{"formula": "HfO2/SiO2 on Si(110)", "case": "O atom (bonded to 2 Si at 1.61 to 1.62 Å with an angle of 120°; 2.4 Å into the amorphous SiO2 from the Si/SiO2 interface at the channel's upper face) in a stack", "xc": "HSE06 ΔSCF", "remark": "atoms' shifts narrowly missed their lab check; one small model of the interface", "core-level O 1s binding-energy shift (relative to the mean line inside the amorphous SiO2 on the channel's upper face) [eV]": 0.11}
{"formula": "amorphous ZrO2 on an amorphous Al2O3 substrate", "case": "O atom (bonded to 1 Al at 1.88 Å and 2 Zr at 2.05 to 2.14 Å; 2.8 Å from the defect's centre; 1.7 Å into the amorphous ZrO2 from the interface) at an O vacancy (charge +2; 3.1 Å into the amorphous ZrO2 from the interface) in a stack", "xc": "r2SCAN ΔSCF on HSE06 geometries", "remark": "atoms' shifts narrowly missed their lab check; one small model of the interface; includes a wider rearrangement of the stack", "core-level O 1s binding-energy shift (relative to the same atom without the defect) [eV]": 0.77}
{"formula": "HfO2/SiO2 on (001) Si0.75Ge0.25 coherently strained to silicon", "case": "O atom (bonded to 2 Si at 1.61 to 1.62 Å with an angle of 137°; 4.0 Å from the defect's centre; 2.1 Å into the amorphous SiO2 from the SiO2/HfO2 interface nearest the channel's upper face) at interstitial H (charge -1; 2.2 Å into the amorphous SiO2 from the Si0.75Ge0.25/SiO2 interface at the channel's upper face) in a stack", "xc": "r2SCAN ΔSCF on HSE06 geometries", "remark": "atoms' shifts narrowly missed their lab check; one small model of the interface; the alloy is an ordered stand-in; includes a wider rearrangement of the stack; atoms move off their sites", "core-level O 1s binding-energy shift (relative to the same atom without the defect) [eV]": -0.11}
{"formula": "SiO2 on the (0001) and (000-1) surfaces of 4H-SiC", "case": "O atom (bonded to 2 Si at 1.61 to 1.67 Å with an angle of 118°; 1.7 Å from the defect's centre; 3.0 Å into the amorphous SiO2 from the interface at the Si face (0001) of 4H-SiC) at a Si dangling bond (backed by three O) (charge 0; spin moment 1 μB; 4.6 Å into the amorphous SiO2 from the interface at the Si face (0001) of 4H-SiC) in a stack", "xc": "HSE06 ΔSCF", "remark": "atoms' shifts narrowly missed their lab check; one small model of the interface; the mean of any spin-split line", "core-level O 1s binding-energy shift (relative to the mean line inside the amorphous SiO2 without the defect) [eV]": -0.31}
{"formula": "amorphous Al2O3 on an amorphous InGaZn4O7 substrate", "case": "O atom (bonded to 3 Al at 1.80 to 1.90 Å; 1.9 Å from the defect's centre; 3.8 Å into the amorphous Al2O3 from the interface) at an O vacancy (charge +2; 5.1 Å into the amorphous Al2O3 from the interface) in a stack", "xc": "r2SCAN ΔSCF on HSE06 geometries", "remark": "atoms' shifts narrowly missed their lab check; one small model of the interface; includes a wider rearrangement of the stack; includes this model's interface dipole", "core-level O 1s binding-energy shift (relative to the mean line inside the amorphous InGaZn4O7 without the defect) [eV]": 2.57}
{"formula": "InGaZnO4", "sg": "P2/m", "case": "point defect F_i, Ga and Zn ordered in rows, charge -1, atom: O with 2 Ga at 1.83 to 2.02 Å and 2 Zn at 2.07 to 2.08 Å, 2.4 Å from the defect", "xc": "HSE06 ΔSCF on r2SCAN geometries", "remark": "such values missed their lab check", "core-level O 1s binding-energy shift (relative to the same site in the perfect crystal) [eV]": -0.72, "core-level O 1s binding-energy shift (relative to the mean over O's sites in the perfect crystal) [eV]": -0.66}
{"formula": "SiO2 on the polar faces of GaN", "case": "O atom (bonded to 3 Si at 1.76 to 1.84 Å; 2.8 Å from the defect's centre; 2.9 Å into the amorphous SiO2 from the interface at the Ga face (0001) of GaN) at an O vacancy (charge +2; 4.4 Å into the amorphous SiO2 from the interface at the Ga face (0001) of GaN) in a stack", "xc": "PBEsol ΔSCF on HSE06 geometries", "remark": "atoms' shifts narrowly missed their lab check; one small model of the interface; includes a wider rearrangement of the stack; atoms move off their sites; the defect has rebonded away from its first site", "core-level O 1s binding-energy shift (relative to the mean line inside the amorphous SiO2 without the defect) [eV]": 1.76, "initial-state part of the O 1s shift (relative to the mean line inside the amorphous SiO2 without the defect) [eV]": 2.42, "final-state (screening) part of the O 1s shift (relative to the mean line inside the amorphous SiO2 without the defect) [eV]": -0.66}
{"formula": "amorphous In-Ga-Zn oxide (In:Ga:Zn = 1:3:6)", "case": "O atom (neighbours Ga at 1.79 Å (which has 4 O), Zn at 1.89 Å (4 O), Zn at 1.92 Å (3 O); 2.54 Å from the defect) at interstitial H (charge -1; as H on metal; nearest metals Zn at 1.7 Å, Zn at 1.7 Å, Ga at 2.6 Å, Zn at 2.7 Å and Ga at 3.0 Å)", "xc": "HSE06 ΔSCF on r2SCAN geometries", "remark": "not checked against measurements; a learned potential made the glass; usually not the lowest form at this charge; without the cell's charged background, about 0.2 eV higher per unit of positive charge", "core-level O 1s binding-energy shift (relative to its element's mean in the defect-free film) [eV]": -0.20}
{"formula": "amorphous ternary oxide containing indium and gallium in a mole ratio of 3 to 1", "case": "O atom (of a hydroxyl; neighbours In at 2.18 Å (which has 6 O), In at 2.23 Å (6 O), In at 2.30 Å (5 O); H at 0.994 Å; 0.99 Å from the defect) at interstitial H (charge -1; as a hydroxyl; nearest metals In at 2.7 Å, In at 2.7 Å, In at 2.7 Å, In at 2.8 Å and In at 2.9 Å)", "xc": "LAK ΔSCF on r2SCAN geometries", "remark": "a learned potential made the glass; it may ionize in a larger cell; metals trap two of the electrons, and in HSE06 such forms are almost never as stable as charge +1; without the cell's charged background, about 0.2 eV higher per unit of positive charge", "core-level O 1s binding-energy shift (relative to its element's mean in the defect-free film) [eV]": 0.94}
{"formula": "amorphous In-Ga-Zn-O (In:Ga:Zn = 1:1:4)", "case": "hydroxyl's O at an O vacancy holding two H (charge +2)", "xc": "r2SCAN ΔSCF", "remark": "a learned potential made the glass; without the cell's charged background, about 0.2 eV higher per unit of positive charge", "core-level O 1s binding-energy shift (relative to its element's mean in the defect-free film, mean over 4 sites) [eV]": 1.43, "core-level O 1s binding-energy shift (relative to its element's mean in the defect-free film, lowest of 4 sites) [eV]": 0.85, "core-level O 1s binding-energy shift (relative to its element's mean in the defect-free film, highest of 4 sites) [eV]": 1.75}
{"formula": "alpha-quartz SiO2", "case": "B_Si–Ge_Si complex, charge -1, atom: O with 1 B at 1.49 Å and 1 Ge at 1.71 Å, 1.5 Å from the defect", "xc": "r2SCAN ΔSCF", "remark": "such values missed their lab check", "core-level O 1s binding-energy shift (relative to the perfect crystal) [eV]": -2.15, "initial-state part of the O 1s shift (relative to the perfect crystal) [eV]": -1.59, "final-state (screening) part of the O 1s shift (relative to the perfect crystal) [eV]": -0.56}
{"formula": "amorphous ternary oxide containing indium and zinc in a mole ratio of 1 to 1", "case": "O atom (neighbours In at 2.03 Å (which has 5 O), In at 2.07 Å (6 O), In at 2.14 Å (6 O); 3.11 Å from the defect) at an O vacancy holding one H (charge +1; as H on metal; the missing O was bonded to 3 In and 1 Zn; nearest metals In at 2.0 Å, In at 2.3 Å, In at 2.5 Å, Zn at 2.6 Å and Zn at 2.6 Å)", "xc": "HSE06 ΔSCF on r2SCAN geometries", "remark": "not checked against measurements; a learned potential made the glass; without the cell's charged background, about 0.2 eV higher per unit of positive charge", "core-level O 1s binding-energy shift (relative to its element's mean in the defect-free film) [eV]": -0.28}
{"formula": "amorphous In-Ga-Zn oxide (In:Ga:Zn = 2:1:2)", "case": "O atom (neighbours In at 2.11 Å (which has 6 O), In at 2.11 Å (6 O), In at 2.14 Å (5 O); 3.44 Å from the defect) at interstitial H (charge -1; as H on metal; nearest metals In at 1.9 Å, In at 2.0 Å, Zn at 3.1 Å, Zn at 3.2 Å and In at 3.3 Å)", "xc": "r2SCAN ΔSCF", "remark": "not checked against measurements; a learned potential made the glass; the structure isn't a minimum in HSE06; usually not the lowest form at this charge; without the cell's charged background, about 0.2 eV higher per unit of positive charge", "core-level O 1s binding-energy shift (relative to its element's mean in the defect-free film) [eV]": -0.67}
{"formula": "corundum (Al2O3)", "case": "Cl_O–O_i complex, charge +1, atom: O with 1 O at 1.42 Å and 2 Al at 1.74 to 1.91 Å, part of the defect", "xc": "r2SCAN ΔSCF", "remark": "such values missed their lab check", "core-level O 1s binding-energy shift (relative to the perfect crystal) [eV]": 1.72, "initial-state part of the O 1s shift (relative to the perfect crystal) [eV]": 1.82, "final-state (screening) part of the O 1s shift (relative to the perfect crystal) [eV]": -0.10}
{"formula": "non-crystalline Ga2O3", "case": "O atom (neighbours Ga at 1.84 Å (which has 4 O), Ga at 1.89 Å (5 O), Ga at 2.13 Å (5 O); 2.47 Å from the defect) at an O vacancy holding one H (charge -1; as H on metal; the missing O was bonded to 3 Ga; nearest metals Ga at 1.3 Å, Ga at 1.6 Å, Ga at 2.6 Å, Ga at 3.5 Å and Ga at 3.5 Å)", "xc": "LAK ΔSCF on r2SCAN geometries", "remark": "not checked against measurements; a learned potential made the glass; metals trap two of the electrons, and in HSE06 such forms are almost never as stable as charge +1; without the cell's charged background, about 0.2 eV higher per unit of positive charge", "core-level O 1s binding-energy shift (relative to its element's mean in the defect-free film) [eV]": -1.11}
{"formula": "Si(001)–Si4O5N2 interface", "case": "O atom (bonded to 3 Si at 1.76 to 1.79 Å; 2.5 Å from the defect's centre; 2.3 Å into the Si from the interface) at interstitial H (charge +1; 0.9 Å into the Si from the interface) in a stack", "xc": "PBEsol ΔSCF on HSE06 geometries", "remark": "atoms' shifts narrowly missed their lab check; one small model of the interface", "core-level O 1s binding-energy shift (relative to the same atom without the defect) [eV]": 1.99, "initial-state part of the O 1s shift (relative to the same atom without the defect) [eV]": 2.17, "final-state (screening) part of the O 1s shift (relative to the same atom without the defect) [eV]": -0.18}
{"formula": "SiO2/Si(001) stack (structure 2)", "case": "O atom (bonded to 2 Si at 1.60 to 1.74 Å with an angle of 120°; 2.3 Å from the defect's centre; 0.6 Å into the amorphous SiO2 from the interface) at interstitial H (charge -1; at the interface) in a stack", "xc": "r2SCAN ΔSCF on HSE06 geometries", "remark": "atoms' shifts narrowly missed their lab check; one small model of the interface", "core-level O 1s binding-energy shift (relative to the same atom without the defect) [eV]": -1.32}
{"formula": "4H-SiC", "sg": "P63mc", "case": "B on C's site next to interstitial O, 4H polytype, charge -1, on the C site with 4 Si at 1.89 Å, atom: O with 1 B at 1.43 Å and 2 Si at 1.58 to 2.09 Å, part of the defect", "xc": "HSE06 ΔSCF on r2SCAN geometries", "remark": "such values missed their lab check", "core-level O 1s binding-energy shift (relative to O on C's site at charge +2) [eV]": -3.48}
{"formula": "hydroxylated wurtzite ZnO(0001), with 5.6 bridging OH per nm²", "case": "O atom (in C2H5O3Zn; bonded to H and O; accepting an H bond from O, donating an H bond to O) of the adsorbed product of the step O-ZnEt* + O3 → O-Zn(CH2CH2-OOOH)* (earlier: ZnEt2 binds at O-H and loses Et as C2H6), coverage 0.92 per nm²", "xc": "PBEsol ΔSCF on r2SCAN+rVV10 geometries", "remark": "not checked against measurements; the slab has an unscreened polarization field; the product may have lower forms; less sure, as electrons probably drifted into a level that the hole pulls down", "core-level O 1s binding-energy shift (relative to O bonded to O in gaseous O3) [eV]": -5.93}
{"formula": "amorphous ZrO2 on an amorphous SiO2 substrate", "case": "mean line of the regular O atoms inside the amorphous SiO2 in a stack", "xc": "PBEsol ΔSCF on HSE06 geometries", "remark": "one small model of the interface; includes this model's interface dipole", "core-level O 1s binding-energy shift (relative to the mean line inside the amorphous ZrO2) [eV]": 1.88}
{"formula": "p(2×2) asymmetric-dimer reconstruction of clean Si(100)", "case": "O atom (in CO; bonded to C) of reacted Mo(CO)6 (split into C5MoO5 (on Si) and CO (on Si)), at a coverage of 0.85/nm²", "xc": "r2SCAN ΔSCF on r2SCAN+rVV10 geometries", "remark": "not checked against measurements; other products may be lower; less sure, as electrons probably drifted into a level that the hole pulls down", "core-level O 1s binding-energy shift (relative to O bonded to C in gaseous hexacarbonylmolybdenum) [eV]": -1.27, "final-state (screening) part of the O 1s shift (relative to O bonded to C in gaseous hexacarbonylmolybdenum) [eV]": -2.57}
{"formula": "amorphous Al2O3 on an amorphous SiO2 substrate", "case": "O atom (bonded to 2 Si at 1.62 to 1.63 Å with an angle of 135°; 6.1 Å into the amorphous SiO2 from the interface) in a stack", "xc": "PBEsol ΔSCF on HSE06 geometries", "remark": "atoms' shifts narrowly missed their lab check; one small model of the interface; includes this model's interface dipole", "core-level O 1s binding-energy shift (relative to the mean line inside the amorphous Al2O3) [eV]": 0.69, "initial-state part of the O 1s shift (relative to the mean line inside the amorphous Al2O3) [eV]": 0.04, "final-state (screening) part of the O 1s shift (relative to the mean line inside the amorphous Al2O3) [eV]": 0.65}
{"formula": "amorphous SiO2 on amorphous InGaZnO4", "case": "O atom (bonded to 1 Si at 1.67 Å and 2 In at 2.09 to 2.24 Å; 2.7 Å from the defect's centre; 0.3 Å into the amorphous SiO2 from the interface) at an O vacancy with added 2 F (charge 0; 1.3 Å into the amorphous InGaZnO4 from the interface) in a stack", "xc": "r2SCAN ΔSCF on HSE06 geometries", "remark": "atoms' shifts narrowly missed their lab check; one small model of the interface; includes this model's interface dipole", "core-level O 1s binding-energy shift (relative to the mean line inside the amorphous InGaZnO4 without the defect) [eV]": 1.57}
{"formula": "amorphous ternary oxide containing indium and gallium in a mole ratio of 1 to 1", "case": "O atom (neighbours Ga at 1.95 Å (which has 3 O), In at 2.23 Å (6 O), In at 2.23 Å (6 O), In at 2.37 Å (6 O); 2.6 Å from the defect) at an O vacancy (charge 0; the missing O was bonded to 1 In and 2 Ga; nearest metals Ga at 1.7 Å, Ga at 1.7 Å, In at 2.5 Å, In at 2.9 Å and Ga at 3.2 Å)", "xc": "LAK ΔSCF on r2SCAN geometries", "remark": "not checked against measurements; a learned potential made the glass", "core-level O 1s binding-energy shift (relative to its element's mean in the defect-free film) [eV]": -0.32}